Task: estimate the HISS+SOC result for Ca2PtAuP2 (calcium platinum gold phosphide) (P-6m2) (+1.5% biaxial strain in the (001) plane).
Answer: computed band gap 0.00 eV